Task: estimate the HSE06+D3 result for zinc-blende aluminum monophosphide [F4̄3m, cubic].
Answer: calculated min. direct gap 4.45 eV, crystallographic density D_x 2.42 g cm⁻³ and decomposition energy ΔE_d (compound minus competing phases) -483 meV/atom
In the lab, AlP (F-43m) shows a smallest direct gap of 3.56 eV (300 K) and a density of 2.4 g/cm³ (cubic, 300 K).

Q: What does HSE06 hybrid DFT give for the potassium copper bismuth oxide K₆CuBiO₂ [C2/m, monoclinic]?
A: The calculated min. direct gap is 1.19 eV.

Q: What does HSE06 hybrid DFT give for the barium silver fluoride Ba₄Ag₃F₁₁ [R3m, rhombohedral]?
A: The calculated min. direct gap is 2.73 eV.

Task: estimate the HSE06 hybrid DFT result for Ba₆SrO₂(O₂)₅ [Cm, monoclinic].
Answer: calculated min. direct gap 3.63 eV

Q: What does r2SCAN meta-GGA give for K4OBr2 [I4/mmm]?
A: The calculated min. direct gap is 1.41 eV.

Task: estimate the optB88-vdW result for Sc₂CCl₂ [R3̄m, rhombohedral].
Answer: calculated min. direct gap 1.15 eV

Task: estimate the HSE06 hybrid DFT result for the lithium magnesium bismuth telluride Li₃Mg₂BiTe₂ [I4̄m2, tetragonal].
Answer: calculated min. direct gap 2.16 eV

Q: What does r2SCAN meta-GGA give for 6H hexagonal perovskite Ba₃SrTa₂O₉?
A: The calculated min. direct gap is 4.69 eV.

Task: estimate the HSE06 hybrid DFT result for the cesium lithium yttrium fluoride Cs₂LiYF₆ [Fm3̄m, cubic].
Answer: calculated min. direct gap 9.65 eV

Q: What does HSE06 hybrid DFT give for the silver niobium sulfide Ag₃NbS₄ [P4̄3m, cubic]?
A: The calculated min. direct gap is 2.89 eV.

Q: What does HSE06 hybrid DFT give for the thallium aluminum sulfide TlAlS₂ [C2/c, monoclinic]?
A: The calculated min. direct gap is 2.55 eV.

Q: What does HSE06+D3 give for TlCuS [P4/nmm]?
A: The calculated min. direct gap is 1.63 eV, the crystallographic density D_x is 8.43 g cm⁻³ and the decomposition energy ΔE_d (compound minus competing phases) is -17 meV/atom.

Task: estimate the HSE06 hybrid DFT result for NaAlTi2O6 [R-3].
Answer: calculated min. direct gap 5.01 eV

Task: estimate the r2SCAN meta-GGA result for pyrochlore calcium pyrotantalate.
Answer: calculated min. direct gap 2.77 eV

Task: estimate the HSE06 hybrid DFT result for Na4Th3Te8 [R-3m].
Answer: calculated min. direct gap 1.56 eV

Q: What does HSE06 hybrid DFT give for ThTeF2 [P4/nmm]?
A: The calculated min. direct gap is 2.64 eV.

Task: estimate the HSE06 hybrid DFT result for LaAlN2 [I-42d].
Answer: calculated min. direct gap 3.41 eV

Q: What does HSE06 hybrid DFT give for Tl2ZnSe4 [P1]?
A: The calculated min. direct gap is 1.60 eV.

Q: What does r2SCAN+rVV10 give for the sodium calcium chloride Na₂CaCl₄ [Pbam, orthorhombic]?
A: The calculated min. direct gap is 5.89 eV.

Task: estimate the HSE06 hybrid DFT result for dilithium tungstate (Li₂WO₄) [I4̄2d, tetragonal].
Answer: calculated min. direct gap 6.55 eV

Q: What does HSE06 hybrid DFT give for HfNiPb [F-43m]?
A: The calculated min. direct gap is 1.53 eV.

Q: What does HSE06 hybrid DFT give for KLiPt intermetallic [P4/nmm, tetragonal]?
A: The calculated min. direct gap is 1.24 eV.

Task: estimate the HSE06 hybrid DFT result for SnSi₂O₆ [C2, monoclinic].
Answer: calculated min. direct gap 5.53 eV

Task: estimate the r2SCAN+rVV10 result for ordered SrBr₁.₆Cl₀.₄ [P4/n, tetragonal].
Answer: calculated min. direct gap 5.20 eV